Computed values

Formula  Symmetry  System  Method  Result
hexagonal tantalum disilicide  P6222, no. 180  iron diffusion by exchange with a vacancy, substitutional on the Ta site, paired with V_Ta  optB86b-vdW on r²SCAN geometries  Fe magnetic moment at the saddle point 0 μB
hexagonal vanadium aluminium carbide  P63/mmc, no. 194  vanadium-site iron  optB86b-vdW on r²SCAN geometries  local magnetic moment on Fe 1.30 μB
hexagonal tantalum diboride  P6/mmm, no. 191  iron diffusion by exchange with a vacancy, substitutional on the Ta site, paired with V_Ta  PBEsol on r²SCAN geometries  Fe magnetic moment at the saddle point 0 μB
trigonal ditantalum carbide  P-3m1, no. 164  iron diffusion by exchange with a vacancy, substitutional on the Ta site, paired with V_Ta  RPBE on r²SCAN geometries  Fe magnetic moment at the saddle point 1.86 μB
Pt  Fm-3m  solute Fe on the (111) surface, unreconstructed, with the B step (close-packed, with a triangular microfacet), on the vicinal (332) surface with terraces 12.8 Å wide, one Fe per 8.3 Å of step, with Fe as an adatom on the terrace, in an hcp hollow  RPBE on rescaled PBEsol geometries  local magnetic moment on Fe 3.4 μB